Simulation summary

When Li4CoSn2S7 (C2) is calculated with optB86b-vdW, the calculated band gap is 0.64 eV.
We ran r²SCAN+D3(BJ) on C8H14O4 (P1) (P = 1 GPa) and found that its calculated band gap is 5.49 eV.
When La2Sc4As2S (Cm) is calculated with BEEF-vdW, the calculated band gap is 0.00 eV.
We ran PBEsol+DMFT on Ti2Co3Al (P4/mmm) ((001) plane strained biaxially by -2.25%, remaining dimensions unchanged) and found that its calculated band gap is 0.00 eV.
When Mn2Pt3Ni3 (Cm) is calculated with HSE06 (remark: not the ground state), the calculated band gap is 0.00 eV.
We ran HSE06+D3(BJ) on SrMn2O8 (P-3m1) and found that its calculated band gap is 2.90 eV.
We ran PBEsol on Mg2La3Sn (Cmmm) ([010] axis strained uniaxially by +1.2%) and found that its calculated band gap is 0.00 eV.
When LaBiAl2O6 (P-3m1) is calculated with evGW0@r²SCAN, the calculated band gap is 3.53 eV.
We ran HSE06 on Ag3Sn (Fm-3m) and found that its calculated band gap is 0.00 eV. Measurements on Ag3Sn (Pmmn) find a band gap of 0 eV (a metal, no gap).
When AgHBr2 (I4/mcm) is calculated with DD-RSH-CAM, the calculated band gap is 3.55 eV.
When Zr6MnSn2 (P-62m) (P = 6 GPa) is calculated with PBEsol, the calculated band gap is 0.00 eV.
We ran HSE12s on Ag2HgSiSe3Te (Cm) (-1.5% (010) biaxial strain) and found that its calculated band gap is 0.91 eV.